DFT results

We ran DFT-r2SCAN on Sr2Pt7Al12 (space group P-6) and found that its volumetric mass density is 8.53 g/cm^3, its energy relative to the most stable decomposition products is 14 meV per atom, its energy of cohesion is 5.12 eV per atom and its D(E_F) is 0.34 per eV per atom.
We ran DFT-r2SCAN on NiAs-type TiSb (space group P6_3/mmc) and found that its volumetric mass density is 6.38 g/cm^3, its energy relative to the most stable decomposition products is -54 meV per atom, its energy of cohesion is 4.16 eV per atom and its D(E_F) is 0.77 per eV per atom.
We ran DFT-r2SCAN on Ruddlesden–Popper Sr3Ru2O7 (space group Ccce) and found that its volumetric mass density is 6.09 g/cm^3, its energy relative to the most stable decomposition products is -1 meV per atom, its energy of cohesion is 5.39 eV per atom and its D(E_F) is 0.24 per eV per atom.
We ran DFT-r2SCAN on Cs8CaMg3(SeO4)8·24H2O (space group P-1) and found that its volumetric mass density is 2.93 g/cm^3, its energy relative to the most stable decomposition products is 0 meV per atom and its energy of cohesion is 3.74 eV per atom.
We ran DFT-HSE06 on La17Sc6SbO36 (space group P1) and found that its volumetric mass density is 5.63 g/cm^3 and its energy relative to the most stable decomposition products is 54 meV per atom.
When ZnInGaTe4 (space group I-4) is calculated with r²SCAN+rVV10, the volumetric mass density is 5.67 g/cm^3, the energy relative to the most stable decomposition products is 1 meV per atom and the energy of cohesion is 2.92 eV per atom.
In experiments on PdSe (P42/m), the density is 7.8 g/cm³. We ran DFT-r2SCAN on PdSe (space group P42/mbc) and found that its volumetric mass density is 7.66 g/cm^3, its energy relative to the most stable decomposition products is -22 meV per atom and its energy of cohesion is 3.70 eV per atom.
When Bi7InV24O72 (space group C2) is calculated with DFT-r2SCAN, the volumetric mass density is 4.16 g/cm^3, the energy relative to the most stable decomposition products is 53 meV per atom and the energy of cohesion is 5.49 eV per atom.